HoOF (R-3m) by EV93 => largest spin moment on one atom 3.852 μB
(100)-oriented Zr3FeCu surface (C2/m, monoclinic), 7.8-Å-thick slab by HSE06 => work function 2.77 eV
InSe2 (C2/m), sheet, 2 layers by HSE06+D3 => computed smallest direct gap 1.539 eV
BaMgCu2 (R-3m, rhombohedral) by SevenNet-l3i5 (machine-learned potential) => elastic constant C44 9.76 GPa, Poisson's ratio (Hill average) 0.354, longitudinal speed of sound in a polycrystal 3.599 km/s, transverse speed of sound in a polycrystal 1.711 km/s, elastic Debye temperature 194.5 K